Task: estimate the SOGGA result for InB3NP3 (Pm) (at 3 GPa) (remark: doubtful).
Answer: refractive index at a wavelength of 589 nm 3.458 and imaginary part of the refractive index at 589 nm 1.764